Computed values

crystal, functional, first reactant's reacting Si–C bond length [Å], Mayer bond order of the first reactant's reacting silicon–carbon bond, Hirshfeld partial charge on the Si atom of the first reactant [e]
the gas-phase insertion Si(CH3)4 + SiF2 → CH3Si(CH3)2SiF2CH3, ωB97X-D3(BJ), 1.88, 1.12, 0.39